With PET-OMAD-S (machine-learned potential), we obtain for Ta2Re5 (space group C2/m) a Hill shear modulus of 100.9 GPa, a polycrystalline Young's modulus (Hill) of 272.9 GPa, a Γ-point frequency of the computational cell's topmost phonon branch of 204.8 cm^-1, an isotropic Poisson ratio (VRH) of 0.352, a longitudinal wave speed c$_L$ in a polycrystal of 4.710 km s⁻¹ and a polycrystalline shear wave velocity of 2.249 km s⁻¹.
Calculations on a neutral titanium vacancy (V$_{Ti}$) (site 1 of 3) in Ti$_3$TaRu$_3$Co (space group No. 99) (32-atom cell) with DFT (r2SCAN) yield a density of states within about 0.4 eV of the Fermi energy of 0.445 states/eV per atom, a spin polarization around the Fermi energy of 37.92 %, a M$_{tot}$ per cell of 5.438 Bohr magnetons and a maximum spin magnetic moment on a single atom of 1.564 Bohr magnetons.
Calculations on a (10$\bar{1}$0)-oriented surface of Zr$_3$IrNi$_2$Zn$_3$ (space group No. 189) (6.1 Å film) with DFT (PBEsol) yield a surface formation energy of 2.25 J m⁻².
Calculations on a neutral tungsten vacancy (V$_{W}$) (site 3 of 4) in Ta$_2$NbW$_4$ (space group No. 8) (28-atom cell) with DFT (PBEsol) yield a density of states within about 0.4 eV of the Fermi energy of 0.735 states/eV per atom.
Calculations on a sheet of GaTe (space group R-3m) (2 layers) with DFT (LDA) yield an EA of 4.31 eV.
With optB88-vdW, we obtain for SnZrNb2S8 (space group P2/m) a density of states within about 0.4 eV of the Fermi energy of 0.443 states/eV per atom.
Calculations on Hf$_2$Sn$_3$Se$_{10}$ (space group No. 12) with r²SCAN+D3(BJ) yield a lowest q = 0 optical phonon frequency ν$_{opt}$ (minus sign if imaginary) of 22.29 cm^-1.
With MS1, we obtain for a (110)-oriented surface of tetragonal cerium dicarbide (space group No. 139) (7.9 Å film) (remark: doubtful: it includes the strain energy of another functional's geometry) a surface formation energy of 0.70 J m⁻².
With rVV10, we obtain for a neutral zirconium self-interstitial (Zr$_{i}$) in ordered ZrBr$_{2.5}$Cl$_{0.5}$ (space group No. 38) (32-atom cell) a density of states within about 0.4 eV of the Fermi energy of 0.571 states/eV per atom.
Calculations on Cu substituting for Pd (next to 3 Ag, 6 Pd and 5 Sc) in Sc3Pd4Ag (space group R-3m) (1 in 16) with WC yield a density of states within about 0.4 eV of the Fermi energy of 0.602 states/eV per atom.
With HISS, we obtain for the (11-20) surface of HgZn4Se2Te3 (space group R3m) (8.5 Å film) (remark: doubtful: it includes the strain energy of another functional's geometry) a surface formation energy of 0.22 J m⁻².
Calculations on AlW$_4$ (space group No. 87) with r²SCAN+SOC yield a calculated band gap of 0.00 eV.